OH-terminated m-ZrO2(-111) (4.5 bridging OH nm⁻²), C atom (bonded to 2 H, C and Al; C-C 1.54 Å, C-Al 1.98 Å) of intact adsorbed AlEt3, θ = 0.75 nm⁻² by r2SCAN+rVV10 (remark: a bond of the surface opens) → length of the C–H bond 1.10 Å, height h above the top non-H atom of the adsorbate-free slab 3.7 Å